Computed values

At the derived from HSE06+D3, and from a hydrogen-like model (on r2SCAN's band mass), and from the study of a defect (r2SCAN, against HSE06's band edges) level, O-site F in SrTaO2N [P212121] shows a formation energy of the ionized donor at the CBM of 0.70 eV.

According to derived from HSE06, and from a hydrogen-like model (on r2SCAN+rVV10's band mass), and from the study of a defect (r2SCAN+rVV10, against HSE06's band edges), Se-site Br in ordered Hg0.5Cd0.25Zn0.25Se [I-4] has a formation energy of the ionized donor at the CBM of 0.36 eV.

At the derived from HSE06, and from a hydrogen-like model (on r2SCAN+rVV10's band mass), and from the study of a defect (r2SCAN+rVV10, against HSE06's band edges) level, C-site N in Ca2C3 [C2/m] shows a formation energy of the ionized donor at the CBM of 0.92 eV.

At the derived from HSE06, and from the study of a defect (r2SCAN+rVV10, against HSE06's band edges) level, O-site F in Sb2O3 [P21/c] shows a formation energy of the ionized donor at the CBM of 2.42 eV.

According to derived from HSE06, and from the study of a defect (r2SCAN+rVV10, against HSE06's band edges), O-site F in claudetite I (As2O3) has a formation energy of the ionized donor at the CBM of 3.74 eV.

At the derived from HSE06, and from a hydrogen-like model (on r2SCAN+rVV10's band mass), and from the study of a defect (r2SCAN+rVV10, against HSE06's band edges) level, N-site O in ZnIn2SnN4 [Pmn21] shows a formation energy of the ionized donor at the CBM of -0.07 eV.

According to derived from HSE06, and from a hydrogen-like model (on r2SCAN's band mass), and from the study of a defect (r2SCAN, against HSE06's band edges), Si-site P in ordered Ru2Ge0.5Si2.5 [Pca21] has a formation energy of the ionized donor at the CBM of 0.89 eV.

At the derived from HSE06, and from the study of a defect (r2SCAN+rVV10, against HSE06's band edges) level, F on O's site in Bi2O3 [Fd-3m] shows a formation energy of the ionized donor at the CBM of 1.65 eV.